First-principles data

hybrid DFT (HSE06) predicts that ScInCrO6 (Fmm2) (remark: doubtful: it includes the strain energy of another functional's geometry) has a ΔE_mix vs. I-42m In2CrO6 and I-42m Sc2CrO6 of 14.97 meV per atom.